compound	symmetry	method	result
TlCuCrCl6	C2, no. 5	r2SCAN+U+rVV10 shifted to the HSE06 gap	refractive index for 589 nm light polarised at an angle of 36° to the a-axis 2.01; index of refraction along b at a wavelength of 589 nm 2.15; refractive index (589 nm, 39° from c) 2.23
Ba2BeNpS5	Cmc21	r2SCAN+rVV10 shifted to the HSE06 gap	refractive index na at 589 nm 2.43; index of refraction along b at a wavelength of 589 nm 2.46; nc(589 nm) 2.31